1. I₃Na₇O₂ in Cmmm: r2SCAN+rVV10 Na–O nearest-neighbor distance 2.25 angstrom, Na–I nearest-neighbor distance 3.25 angstrom
2. Ag₃Ga₈Sr₃ in Immm: r2SCAN g(E_F) 0.32 per eV per atom
3. V2Rh3Zn in P4/mmm: r2SCAN width of the energy range where the principal components of Re ε differ in sign 0.00 eV, average interband dielectric loss factor ε″ over the 800–2500 nm band 49
4. MgZr3Co4 in R-3m: r2SCAN C11 227 GPa, C12 78.3 GPa, C13 79.7 GPa, C33 224 GPa, C44 71.8 GPa, C14 3.2 GPa
5. Bi₂Eu₂OSr₂ in I4/mmm: r2SCAN+rVV10 magnetic moment 2.00 μB per atom
6. AuPd₂Ti₂ in Cmcm: r2SCAN reflection dip wavelength λ_dip 410 nm, dip reflectance 45 %
7. LaO₄Sb in P2₁/c: r2SCAN 5d-projected electron count per La site in the occupied bands 1.0, band center ε_5d − E_VBM of occupied La states -2.13 eV, 4f-projected electron count per La site in the occupied bands 0.2, band center ε_4f − E_VBM of occupied La states -1.17 eV, 5s-projected electron count per Sb site in the occupied bands 0.7, band center ε_5s − E_VBM of occupied Sb states -7.44 eV
8. Sc5WRu6 in Cmmm: r2SCAN plasma energy 5.24 eV, Fermi velocity v_F (rms) 6.42 ×10⁵ m/s, product of resistivity and mean free path 12.5 ×10⁻¹⁶ Ω m², ω_p,min 5.10 eV, largest principal value of ω_p 5.49 eV, ρ × λ (best axis) 11.7 ×10⁻¹⁶ Ω m²
9. K3GaBi2 in Ibam: r2SCAN+rVV10 conduction-band effective mass 0.10 m₀
10. InIr₃Ti₂ in P4/mmm: r2SCAN (remark: metallic, and in good metals electrons carry most of the heat) ratio of bulk to shear moduli (K/G) 2.36, P-wave velocity V_P 4.87 km/s, shear-wave speed c_s 2.53 km/s, average acoustic velocity 2.84 km/s, characteristic Debye temperature Θ 338 K, κ_min 0.89 W m-1 K-1
11. BiIO₄ in Pca2₁: r2SCAN+rVV10 in-plane m_e* 0.39 m₀, electron effective mass m_n* (density of states) 0.54 m₀, effective DOS N_c (T = 300 K) 9.9e+18 cm^-3, energy separation between the two lowest conduction bands 0.24 eV, hole eff. mass 4.1 m₀, in-plane hole effective mass 2.9 m₀
12. Ag₃Te₄Ti in P4̄3m: r2SCAN+rVV10 formation energy from the elements -0.28 eV atom⁻¹
13. AlMn₂O₇Sr₂Y in Ima2: r2SCAN+U 4d-projected electron count per Y site in the occupied bands 1.3, band center ε_4d − E_VBM of occupied Y states -4.21 eV, 3d-projected electron count per Mn site in the occupied bands 5.2, band center ε_3d − E_VBM of occupied Mn states -3.19 eV, 3p-projected electron count per Al site in the occupied bands 0.7, band center ε_3p − E_VBM of occupied Al states -5.57 eV
14. V2Pt in Fmmm: r2SCAN absorptive part of the interband relative permittivity at 0.5 eV 74, absorptive part of the interband relative permittivity at 0.75 eV 34, absorptive part of the interband relative permittivity at 1 eV 34, absorptive part of the interband relative permittivity at 1.25 eV 40, absorptive part of the interband relative permittivity at 1.5 eV 32, absorptive part of the interband relative permittivity at 2 eV 35
15. Cl₆Fr₂Pu in P3̄m1: r2SCAN+rVV10 calculated minimum direct band gap 1.29 eV, calculated band gap with SOC 1.32 eV
16. Ga₂PtY₂ in C2/m: r2SCAN 4d-projected electron count per Y site in the occupied bands 1.9, normalized first moment of the occupied Y 4d projected density of states about E_F -2.14 eV, 5d-projected electron count per Pt site in the occupied bands 8.9, normalized first moment of the occupied Pt 5d projected density of states about E_F -3.54 eV, 4s-projected electron count per Ga site in the occupied bands 1.2, normalized first moment of the occupied Ga 4s projected density of states about E_F -6.43 eV